DFT results

r²SCAN gives a Ga atom (bonded to 5 O; 3.26 Å from the defect) at interstitial H (charge -1; as H on metal; nearest metals Ga at 1.6 Å, Zn at 1.8 Å, Ga at 3.1 Å, In at 3.2 Å and Ga at 3.3 Å) in amorphous In-Ga-Zn-O (In:Ga:Zn = 1:3:2) (remark: such values missed their lab check; a learned potential made the glass; usually not the lowest form at this charge; the sign means little, as η is near 1) a C_Q (e²qQ/h) of ⁷¹Ga of -18.9 MHz and an EFG asymmetry parameter η of 0.99. HSE predicts that Ag_C in cubic diamond (C) (spin magnetic moments of 1 and 2 μB in charge states +2 and +1, respectively) (remark: the spin is unsure) has a generalised configuration coordinate offset ΔQ between the +2 and +1 charge states of 1.20 amu^½ Å and a maximum atomic displacement between charge states +2 and +1 of 0.10 Å. HSE gives Si_Se in α-GeSe [Pnma, orthorhombic] a r_min(Si–Se), charge state q = +2 of 2.38 Å and a Δr(Si) from the lattice site, q = +2 of 1.12 Å. r²SCAN ΔSCF on r²SCAN+rVV10 geometries gives a C atom (in C4H10O2P; bonded to 2 H, C and P) of reacted BuPO3H2 (split into C4H10O2P (on W) and OH (on W)) on bare W(110) slab (adsorption density 0.67 nm⁻²) (remark: not checked against measurements; other products may be lower) a core-level C 1s binding-energy shift (relative to C bonded to 2 H, C and P in gaseous BuPO3H2, after adding the adsorbate-free surface's work function) of -1.13 eV, an initial-state part of the C 1s shift (relative to C bonded to 2 H, C and P in gaseous BuPO3H2, after adding the adsorbate-free surface's work function) of 1.05 eV and a final-state (screening) part of the C 1s shift (relative to C bonded to 2 H, C and P in gaseous BuPO3H2, after adding the adsorbate-free surface's work function) of -2.18 eV. r²SCAN+rVV10 gives Cl2 adsorbed on θ-TaN(0001), with a full layer of NH in the places of the next N (coverage 1.12 per nm², intact) (remark: an idealized termination; at best metastable, as a reacted form is lower in r2SCAN+rVV10) a deformation energy of the surface of 0.02 eV, an adsorbate contribution to the deformation energy of 0.38 eV, an interaction energy of the strained adsorbate and surface in the distortion/interaction analysis of -0.95 eV, an E_ads,nl (nonlocal dispersion part of the adsorption energy) of -0.13 eV, a change in vibrational zero-point energy (ZPE) due to adsorption of -0.01 eV and a top harmonic vibrational wavenumber of the adsorbate of 269 cm⁻¹. r²SCAN predicts that Ba on Hf's site next to Nb on Hf's site in monoclinic HfO2 [P21/c] (in its lowest form at each charge) (remark: not checked against measurements) has a relaxation volume in charge state -2 with the Fermi level at the valence band maximum of 18.3 Å^3 and a relaxation volume at charge -2, Fermi level at the bottom of the conduction band of 16.5 Å^3. r²SCAN predicts that an O atom (bonded to 3 In and 1 Zn; 2.84 Å from the defect) at an O vacancy (charge 0; the missing O was bonded to 2 In and 1 Zn; nearest metals In at 1.5 Å, In at 1.9 Å, Zn at 2.1 Å, Zn at 3.6 Å and In at 3.6 Å) in amorphous In-Zn oxide (In:Zn = 2:1) (remark: not checked against measurements; a learned potential made the glass; includes a lasting rearrangement of the glass; with the core hole its sign may differ) has an initial-state O 1s binding energy relative to the average for oxygen in the defect-free film of -0.16 eV and an initial-state O 1s core-level binding energy shift relative to the same atom in the defect-free structure of -0.02 eV. HSE06 on r²SCAN geometries predicts that Ti dopant on the Ga sublattice at the As-core Lomer dislocation (pure edge) in GaAs [F-43m, cubic] (Burgers vector 1/2⟨110⟩, line along ⟨110⟩, glide plane (001), core structure: 5/7 ring, one defect per 16.0 Å of line) (remark: the same calculation in r2SCAN missed its lab check in Si; may be much too strong, as the cell's other dislocations add to the shear; includes the potential of a charged line, which depends on the cell; the crystal between the cell's cores is strongly sheared) has a defect–dislocation binding energy at EF = EV + 0.28 eV, positive for attraction of 0.47 eV and a defect–dislocation binding energy at EF = EV + 0.69 eV, positive for attraction of 0.83 eV.